Calculated properties

With PBEsol ΔSCF on r2SCAN+rVV10 geometries, we obtain for a Zr atom (in C12H34N4Zr; bonded to 4 N, and to O of the surface) of reacted Zr(NEtMe)4 (turned into C12H34N4Zr (with H2 from the slab, on O)) on amorphous SiO2 with 4.1 OH per nm² (coverage 0.69 per nm²) (remark: not checked against measurements; one small patch, and a learned potential made the glass; the surface is metastable, as it has a lower form; other products may be lower; less sure for a transition metal in a compound) a core-level Zr 3d5/2 binding-energy shift (relative to Zr bonded to 4 N in gaseous Zr(NEtMe)4) of 1.79 eV.